According to r2SCAN meta-GGA, V2O3H(OH)2 in C2/m has a maximum local moment m_max of 1.13 μ_B, a volume magnetization μ0M of 0.41 T, an absolute value of the spin polarization at EF of 100 % and a magnetic energy difference ΔE = E_other − EFM (lowest-energy other order) of 5 meV per magnetic atom.
According to r2SCAN meta-GGA, IrOF3 in Cc has a maximum local moment m_max of 0.78 μ_B, a volume magnetization μ0M of 0.00 T and a magnetic energy difference ΔE = E_other − EFM (lowest-energy other order) of -8 meV per magnetic atom.
At the r2SCAN meta-GGA level, BaTcO3 in Pm-3m shows a maximum local moment m_max of 1.50 μ_B, a volume magnetization μ0M of 0.00 T and a magnetic energy difference ΔE = E_other − EFM (lowest-energy other order) of -412 meV per magnetic atom.
At the r2SCAN meta-GGA level, Fe3Ir in R-3m shows a maximum local moment m_max of 3.01 μ_B, a volume magnetization μ0M of 2.16 T, an absolute value of the spin polarization at EF of 20 % and a magnetic energy difference ΔE = E_other − EFM (lowest-energy other order) of 140.2 meV per magnetic atom.
At the r2SCAN+U level, WF3 in Fd-3m shows a maximum local moment m_max of 1.52 μ_B, a volume magnetization μ0M of 0.00 T and a magnetic energy difference ΔE = E_other − EFM (lowest-energy other order) of -20 meV per magnetic atom.
At the r2SCAN+U level, Mn2CrNbO6 in R3 shows a maximum local moment m_max of 4.16 μ_B, a volume magnetization μ0M of 0.00 T and a magnetic energy difference ΔE = E_other − EFM (lowest-energy other order) of -40 meV per magnetic atom.
According to r2SCAN meta-GGA, SrFeSi in P4/nmm has a maximum local moment m_max of 2.68 μ_B, a volume magnetization μ0M of 0.00 T, an absolute value of the spin polarization at EF of 0.0 % and a magnetic energy difference ΔE = E_other − EFM (lowest-energy other order) of -58 meV per magnetic atom.
At the r2SCAN+rVV10 level, TiBr2F in P42/mmc (remark: the magnetic order is undecided) shows a maximum local moment m_max of 0.68 μ_B, a volume magnetization μ0M of 0.13 T and a magnetic energy difference ΔE = E_other − EFM (lowest-energy other order) of 0.0 meV per magnetic atom.
At the r2SCAN meta-GGA level, YThFe4Ge4 in P4/mmm (remark: the magnetic order is undecided) shows a maximum local moment m_max of 2.83 μ_B, a volume magnetization μ0M of 0.00 T, an absolute value of the spin polarization at EF of 0.0 % and a magnetic energy difference ΔE = E_other − EFM (lowest-energy other order) of -1.3 meV per magnetic atom.
According to r2SCAN+U, MnCrSbO6 in P42nm has a maximum local moment m_max of 2.58 μ_B, a volume magnetization μ0M of 0.00 T and a magnetic energy difference ΔE = E_other − EFM (lowest-energy other order) of -7 meV per magnetic atom.
At the r2SCAN meta-GGA level, CoMnSi2N4 in Pc shows a maximum local moment m_max of 3.83 μ_B, a volume magnetization μ0M of 0.28 T and a magnetic energy difference ΔE = E_other − EFM (lowest-energy other order) of -211 meV per magnetic atom.
According to r2SCAN meta-GGA, CdIr2O6 in P-31m has a maximum local moment m_max of 0.69 μ_B and a volume magnetization μ0M of 0.00 T.